First-principles data

trigonal Sr<sub>3</sub>Mn<sub>2</sub>Cu<sub>2</sub>Sb<sub>4</sub> [P-3m1, trigonal]
functional: r2SCAN+rVV10
bulk modulus: 52 GPa

RbK2Sn2Br7 [Imm2, orthorhombic]
functional: DFT-HSE06
calculated band gap: 2.31 eV

hexagonal Sc<sub>4</sub>C<sub>2</sub>PS [P-6m2, hexagonal]
functional: DFT-r2SCAN
mean Bader charge (Sc): 1.74 e
mean Bader charge (C): -2.14 e
mean Bader charge (P): -1.33 e
mean Bader charge (S): -1.38 e

monoclinic La<sub>6</sub>As<sub>3</sub>Se<sub>2</sub>S [C2/m, monoclinic]
functional: r2SCAN+rVV10
field gradient Vzz (Se): -1.49 ×10²¹ V/m²
field gradient's asymmetry (Se): 0.29
field gradient Vzz (S): -0.59 ×10²¹ V/m²
field gradient's asymmetry (S): 0.42
quadrupole coupling size (S): 0.983 MHz
highest NQR line (S): 0.506 MHz

ZrTi2Pd9 [P4/mmm]
functional: DFT-r2SCAN
shear modulus: 89.6 GPa
Young's modulus: 233 GPa
Poisson ratio: 0.30
density: 10.4 g/cm³
hydrostatic bulk modulus: 194 GPa
universal anisotropy index: 0.35

triclinic C<sub>9</sub>H<sub>12</sub>O<sub>3</sub> [P-1, triclinic]
functional: r2SCAN+rVV10
nearest neighbours (C–H): 1.09 Å
nearest neighbours (C–O): 1.21 Å

orthorhombic RbBeCl<sub>3</sub> [Cmc2<sub>1</sub>, orthorhombic]
functional: r2SCAN+rVV10
electron density of states mass: 0.45 m_e
effective density of conduction states at 300 K: 7.5e+18 per cm³
distance to the next conduction band: 0.71 eV
hole mass: 2.1 m_e
hole density of states mass: 3.8 m_e
effective density of valence states at 300 K: 1.9e+20 per cm³

tetragonal In<sub>2</sub>GaF<sub>5</sub> [I4mm, tetragonal]
functional: r2SCAN+rVV10
hole mass (in the ab plane): 1.3 m_e
hole mass (along c): 2.1 m_e

Li2ZnF4 [C2/m]
functional: DFT-r2SCAN
electron mass (along b): 0.59 m_e
electron mass (at 15° from the normal to the ab plane): 0.68 m_e
electron mass (at 15° from a): 0.78 m_e

CrRh2Pt [P4/mmm]
functional: DFT-r2SCAN
remark: metallic, and in good metals electrons carry most of the heat
bulk over shear modulus: 1.70
longitudinal sound speed: 5.56 km/s
transverse sound speed: 3.19 km/s
mean sound speed: 3.54 km/s
Debye temperature: 438 K
minimum lattice thermal conductivity: 1.1 W/(m K)

monoclinic Ba<sub>2</sub>Rh<sub>2</sub>Zn<sub>3</sub> [C2/m, monoclinic]
functional: DFT-r2SCAN
calculated band gap: 0.00 eV

antiperovskite Sc<sub>3</sub>TlC
functional: DFT-r2SCAN
elastic constant (C11): 232 GPa
elastic constant (C12): 41.9 GPa
elastic constant (C44): 87.0 GPa